First-principles data

r²SCAN+rVV10 run on free-standing (110) slab of polar orthorhombic (Pca21) ZrO2 with 8 cation layers, polar axis c, with 4 H2O taken up on each face per 37 Å² cell (remark: the same calculation in HSE06 missed its lab check; some molecules are loosely bound and turn easily; sensitive to the arrangement of H; the k-mesh can miss a band edge) finished: IP (bulk VBM, average of both sides) = 6.80 eV